DFT results

orthorhombic CuC₂N₃ in Cmcm, no. 63, shear strain of +2.4% between the [001] and [100] directions | HSE06+D3(BJ) (remark: doubtful) | hole eff. mass (directional harmonic avg.): 1.051 m_e
hexagonal Sn₆Se₅S in P-62m, no. 189, lattice parameters set to Pb₆Se₅S values | DFT (r2SCAN) | N(E) within ~0.4 eV of EF: 0.128 states/eV per atom
tetragonal Ni₂CaSb₂O₄Se₂ in I4/mmm, no. 139, uniaxial strain ε = +2.4% along [110] | r2SCAN+rVV10 | volume: 16 Å^3/atom
MnGeBr4 in C2/m, on the lattice of MnGeCl4 | rVV10 | incompressibility: 56 GPa
rhombohedral Sn₂TaS₆ in R-3, no. 148, shear strain of +0.75% between the [11-20] and [0001] directions | r2SCAN+rVV10 | average nearest-neighbor distance ⟨dNN⟩: 2.497 Å | smallest first-neighbour distance of tantalum: 2.469 Å | longest Ta bond length in the first coordination shell: 2.470 Å
trigonal Bi₂Ga₂Au₅Co in P3m1, no. 156 | WC (remark: doubtful: it includes the strain energy of another functional's geometry) | formation enthalpy: 0.2 eV per atom
orthorhombic ZnMg₅ in Amm2, no. 38 | DFT (r2SCAN) | theoretical density: 2.487 g/cc | average nearest-neighbor distance ⟨dNN⟩: 3.006 Å | a: 4.985 Å | cell parameter along the b axis: 3.139 Å | unit-cell parameter c: 15.95 Å | ⟨dNN⟩ (Zn site, 12-fold coordination): 3.044 Å
monoclinic Sn₄Ge₂S₃Te₃ in P2/m, no. 10 | PET-MAD-S 1.6 (machine-learned potential) | incompressibility: 41 GPa